Simulation summary

* MoN in Pnma, Mg diffusion by exchange with a vacancy, Mo-site substitution plus Mo vacancy, b < c < a cell convention: PBEsol on r²SCAN geometries (remark: the same calculation in r2SCAN missed its lab check; the perfect host can distort, which makes this less sure; a structure wasn't relaxed in its final electronic state) activation energy of diffusion at a fixed vacancy concentration 2.94 eV
* wurtzite AlN in P63mc, point defect Co_Al, charge -1, spin 3/2, about C3v symmetry, nucleus: Al with 4 N at 1.86 to 1.90 Å, 3.07 Å from the atom with the most spin, mean of 3 alike: PBEsol on HSE06 geometries quadrupole coupling eQVzz/h of ²⁷Al -2.70 MHz, net spin on the atom (in its Voronoi cell) 0.007 electrons